When a (001) slab of Ta6Cr5Mn in Immm (6.5 Å film) is calculated with r²SCAN+SOC, the density of electronic states g(E) within roughly 0.2 eV on either side of the Fermi level is 0.816 states/eV per atom, the highest spin moment of any atom is 2.633 Bohr magnetons and the maximum absolute local orbital moment is 0.058 Bohr magnetons. We ran r²SCAN on a (10-10) thin film of Zr6CuAs2 (about 13 Å thick (on the ordered crystal's own axes)) and found that its density of electronic states g(E) within roughly 0.2 eV on either side of the Fermi level is 0.965 states/eV per atom.